First-principles data

an extra O atom in amorphous W50Si20N30, in one cell, at the highest saddle of the easiest endless path, with nearby atoms Si 1.69, Si 1.99, W 2.04, W 2.46 Å away, without zero-point energy by RPBE on rescaled r²SCAN geometries (remark: not checked against measurements; for H in metallic glasses such barriers are mostly above the measured ones; a learned potential made the glass) → permeation activation energy EP per atom relative to O2 gas in its triplet state 0.08 eV, activation energy for diffusion 2.38 eV
first transition state in the aqueous acid hydrolysis of the Si-N bond of SiF3-NHCH3 (a cluster model of SiCN) with H3O⁺, 3 further explicit waters, etchant at 1 mol/L, associative path; at this point: Si-O forms by B3LYP-D4/C-PCM → Si-N bond distance (bond to the leaving group) 1.758 Å, imag. freq. (abs. value) 41 cm-1, forming Si–O bond distance 3.002 Å, angle of the bond being formed to the leaving-group bond 64 deg
interstitial H near the pseudomorphic In0.5Ga0.5As/InP(001) interface, 3.1 Å into In0.5Ga0.5As from interface 1, charge +1 configuration bonded to 1 As, charge -1 configuration bonded to 1 Ga by hybrid DFT (HSE06) (remark: one site in one model; one charge is only metastable; this method missed its lab check; includes rebonding) → vertical trap level above EV of In0.5Ga0.5As, charge state 0 → +1 0.73 eV, Franck-Condon shift in the final state of the 0 → +1 charge transition 0.38 eV, mass-weighted structural difference between the equilibrium geometries in charge states +1 and 0 3.3 amu^½ Å
cubic ZnS (F-43m) with a 1.56% Ga fraction on the Zn sublattice (4.0×10²⁰ cm⁻³), periodic dopants in charge state q = 0, undoped lattice parameters from r2SCAN, w/o SOC by LAK on r²SCAN geometries (remark: not checked against measurements; the conduction band edge is ill-defined) → lowest majority-spin CBM sublevel shift (doped minus undoped) -0.648 eV, fraction of the majority-spin conduction-band-edge spectral weight in the lowest of its split levels 20 %, dopant-induced energy shift of the second-lowest level arising from conduction-band-edge splitting in the majority-spin channel 0.107 eV, spectral weight of the second-lowest CBM-derived level (majority spin) 79 %
gaseous Mo(HCOO)CpCl2 by ωB97M-V//ωB97X-D3(BJ) (remark: the singlet is spin-contaminated, so the true gap may be twice this) → singlet–triplet gap (ES − ET) 26.9 kJ/mol
θ-Al2O3, (Mg_Al–Mg_Al) defect complex, charge +1, spin 3/2, on the Al site with 4 O at a mean 1.77 Å and the Al site with 6 O at a mean 1.93 Å, about C1 symmetry, nucleus: O with 3 Al at 1.79 to 1.97 Å, 4.74 Å from the atom with the most spin by r²SCAN on HSE06 geometries → ¹⁷O nuclear quadrupole coupling e²Qq/h -2.00 MHz, local spin population from Voronoi analysis 0.283 electrons
oxygen vacancy (V_O) close to the interface between amorphous SiO2 and amorphous InGaZnO4, z = 0.7 Å into amorphous InGaZnO4, with z = 0 at interface 2 by hybrid DFT (HSE06) (remark: one site in one model; one charge is only metastable; the glass itself may hold the carrier; the defect moves or rebonds away from this site; a lower structure may be missing; this method missed its lab check) → defect level (+2/+1) above EV of a-InGaZnO4 3.52 eV, defect level (+2/0) above EV of a-InGaZnO4 3.24 eV
amorphous indium zinc oxide with an atomic In:Zn ratio of 1:3, Zn atom (bonded to 4 O; 3.37 Å from the defect) at interstitial H (charge +1; as a hydroxyl; nearest metals Zn at 2.4 Å, In at 2.5 Å, Zn at 2.5 Å, In at 2.6 Å and Zn at 3.0 Å) by DFT (r2SCAN) (remark: such values missed their lab check; a learned potential made the glass) → C_Q(⁶⁷Zn) -10.6 MHz, EFG tensor asymmetry 0.53
ZrO2:(Al,Ta) in the polar Pca2₁ phase, on 6.25% and 6.25% of cation sites respectively, film constrained in plane to the (001) net of the polar phase, biaxially strained by 0%, own lowest-energy orientation, alloy modeled by one Zr28Al2Ta2O64 SQS by r²SCAN+rVV10 → mean Bader charge on Al atoms 2.60 e, mean Bader charge on Zr atoms 2.69 e, mean Bader charge on Ta atoms 3.04 e, mean Bader charge on O atoms -1.35 e
(110) BaTiO3/BaZrO3 perovskite SL, 3 and 1 cation planes in turn, stress-free, space group Pmm2, pseudocubic axes a ≤ b, single domain at 0 K and fixed strain by DFT (PBEsol) (remark: the same calculation in r2SCAN+rVV10 missed its lab check; the cell is polar, so this may be a frozen ferroelectric's response) → average static dielectric constant 138, out-of-plane static dielectric constant 161, total (electronic + ionic) dielectric constant along a 195, static dielectric constant along b 195, εc(0) 25.5
C [Fd-3m], As on C's site next to Mg on C's site, charge 0, spin 1/2, about C3v symmetry, nucleus: C with 4 C at 1.54 to 1.57 Å, 3.4 Å from the atom with the most spin, mean of 3 alike by hybrid DFT (HSE06) → ¹³C isotropic hyperfine parameter a_iso 10.2 MHz, b(¹³C) (where A∥ = a + 2b) 0.67 MHz, local spin population from Voronoi analysis 0.006 electrons, local s-channel spin population (PAW-sphere projection) 0.001 electrons, PAW-sphere p spin population of the atom 0.003 electrons
gas-phase ligand-exchange reaction Rh(C2H5)2Cl + Zn(C2H5)2 → Rh(C2H5)3 + Zn(C2H5)Cl by ωB97M-V//ωB97X-D3(BJ) → Eckart tunneling correction factor for the highest transition state at 100 °C 1, Eckart tunneling correction factor for the highest transition state at 200 °C 1, Eckart tunneling correction factor for the highest transition state at 300 °C 1, Eckart tunneling correction factor for the highest transition state at 400 °C 1
reaction MoH2Cp2* + O* → MoH2(Cp)* + cyclo[CH(O)CHCHCHCH]* on Mo(321) precovered with 10.8 O per nm², surface cell area 1.67 nm² by harmonic transition-state theory on rev-vdW-DF2 (remark: this method missed its lab check on clean surfaces' barriers; an adsorbate's ring lies on the surface, and has nearly left its metal; an adsorbed state may be short-lived; it may split as it lands; the barrier may be far too high, as the path may not begin at the reactant's lowest pose; the layer rearranges into a higher form than its reference, and a lower one may exist; the barrier may be too low, as DFT didn't follow the whole path; DFT didn't follow the whole path; may be too fast, as any rise to the separated fragments isn't counted) → log10 of the site-normalized forward rate constant in s⁻¹ at unit coverages, 200 °C -18.0, log10 of the site-normalized forward rate constant in s⁻¹ at unit coverages, 300 °C -12.7, log10 of the site-normalized forward rate constant in s⁻¹ at unit coverages, 400 °C -8.9
Mo-site vacancy on the Si-terminated (112) surface of C11b MoSi2, top atoms rearranged into the most stable geometry found in the bulk-terminated surface cell by RPBE (remark: the same calculation in r2SCAN missed its lab check on pure metals' adatoms; its lowest form is Si vacancy plus Mo vacancy plus Si adatom; a lower path may exist; a lower form of the defect may exist; may depend on the cell's size; this form of the face wouldn't be stable in equilibrium; may not be converged with the cell's size) → activation energy for diffusion perpendicular to [11-1] (formation + migration), stoichiometric crystal at 300 °C 5.14 eV
α-cristobalite SiO2(101) with 4.9 Q³ silanols/nm², C atom (in C6H16O4V; bonded to 3 H and C; one of 4 alike) of the adsorbed product of the step O-VO(OiPr)2* + H2O → O-V(OH)2(OiPr)2* (earlier: VO(OiPr)3 binds at O-H and loses OiPr as iPrOH), θ = 0.61 nm⁻² by PBEsol ΔSCF on r²SCAN+rVV10 geometries (remark: its lab check passed, but had no case like this; the product may have lower forms) → C 1s core-level binding energy (CLBE, from the surface's pre-adsorption vacuum level, aligned to one measured peak) 290.10 eV
TaAs [I4_1md], freestanding 1.17 nm thick membrane with (001) surface orientation, made, 8 atomic planes, different top and bottom terminations (top: Ta), ordered array of 8.4 H adatoms per nm² on the upper surface by PBEsol on rescaled r²SCAN geometries → N(EF) per atom of the conductor 0.487 states/(eV atom)